{"formula": "MnNiSi₂", "sg": "P2₁, #4", "xc": "DFT-r2SCAN", "formation enthalpy [eV atom⁻¹]": -0.39}
{"formula": "TiTeSe", "sg": "P3m1, #156", "xc": "r²SCAN+rVV10", "formation enthalpy [eV atom⁻¹]": -1.08}
{"formula": "L21 YPd₂Sn", "xc": "DFT-r2SCAN", "formation enthalpy [eV atom⁻¹]": -0.89}
{"formula": "HgCd₂Te₃", "sg": "Cc, #9", "xc": "r²SCAN+rVV10", "formation enthalpy [eV atom⁻¹]": -0.40}
{"formula": "Zn₄Se₃S", "sg": "R3m, #160", "xc": "DFT-r2SCAN", "formation enthalpy [eV atom⁻¹]": -0.87}
{"formula": "pseudocubic C₃P₄", "xc": "r²SCAN+rVV10", "formation enthalpy [eV atom⁻¹]": 0.45}
{"formula": "Mg₂CdZn₂Se₅", "sg": "I4̄m2, #119", "xc": "r²SCAN+rVV10", "formation enthalpy [eV atom⁻¹]": -1.04}
{"formula": "Nb12Fe12GeSi23", "sg": "Pm", "case": "no spin", "xc": "DFT-r2SCAN", "formation enthalpy [eV atom⁻¹]": -0.46}